First-principles data

Q: What does DFT-r2SCAN give for chalcopyrite ZnSiAs2 (I-42d, tetragonal)?
A: The CBM effective mass is 0.35 mₑ.

Q: What does DFT-r2SCAN give for intermetallic BaScGa2 (P4/mmm, tetragonal)?
A: The width of the hyperbolic frequency range is 0.00 eV and the absorptive part ε2 of the interband dielectric function averaged from 800 to 2500 nm is 16.

Task: estimate the r2SCAN+rVV10 result for Ga3AsTeSe2 (Cm, monoclinic).
Answer: Se 4p-band center vs. VBM (occupied states) -2.98 eV

Q: What does DFT-r2SCAN give for KTlO2 (R-3m)?
A: The elastic tensor component C11 is 140 GPa, the elastic tensor component C12 is 84.7 GPa, the elastic tensor component C13 is 48.4 GPa, the elastic tensor component C33 is 133 GPa, the elastic tensor component C44 is 32.5 GPa and the elastic tensor component C14 is -4.5 GPa.

Q: What does r2SCAN+rVV10 shifted to the HSE06 gap give for C10H17N3O5 (P-1)?
A: The energy at which direct absorption first reaches 1 per micrometre is 4.67 eV, the calculated absorption edge offset above Eg is 0.03 eV, the energy at which direct absorption first reaches 10 per micrometre is 4.85 eV, the α_dir(589 nm) is 0.00 per μm and the photovoltaic efficiency limit of a 0.5 μm film from direct optical transitions is 0.0 %.

Q: What does r2SCAN shifted to the HSE06 gap give for KRhVS3 (potassium rhodium vanadium sulfide) (P21/m, monoclinic)?
A: The refractive index in the long-wavelength limit is 3.32, the high-frequency dielectric constant ε∞ is 11.1, the RI at 589 nm is 2.78, the double refraction at long wavelengths is 1.309, the 589 nm birefringence is 1.061 and the energy at which direct absorption first reaches 1 per micrometre is 1.10 eV.

Task: estimate the r2SCAN + SOC result for Cs2TlCaCl5 (P4/mmm).
Answer: valence-band spin splitting Δv 0.00 meV, coefficient α of the SOC-induced valence-band spin splitting 0.00 eV Å, conduction-band spin splitting Δc 0.00 meV and spin-splitting strength α in the conduction band 0.00 eV Å

Q: What does DFT-r2SCAN give for CuPtRhS4 (copper platinum rhodium sulfide) (Imma, orthorhombic)?
A: The r2SCAN Eg w/o SOC is 0.66 eV.

Q: What does DFT-r2SCAN give for Ba4Eu4Zn3PtO15 (P63mc, hexagonal)?
A: The formation energy from the elements is -2.5 eV per atom.

Task: estimate the DFT-r2SCAN result for BaAg2Ge2 (barium silver germanide) (I4/mmm, tetragonal).
Answer: volume-normalised absorption cross-section of a small spherical particle in water over 400–700 nm 19 μm²/μm³ and volume-normalised absorption cross-section of a small spherical particle in water over 700–1350 nm 11 μm²/μm³

Task: estimate the r2SCAN + SOC result for monoclinic perovskite BiScO3.
Answer: Eg (r2SCAN+SOC) 2.95 eV

Task: estimate the r2SCAN+U shifted to the HSE06 gap result for Li2FePuO6 (R3).
Answer: calculated absorption edge offset above Eg 0.21 eV, energy at which direct absorption first reaches 10 per micrometre 2.68 eV, α_dir(589 nm) 0.00 per μm and photovoltaic efficiency limit of a 0.5 μm film from direct optical transitions 12.0 %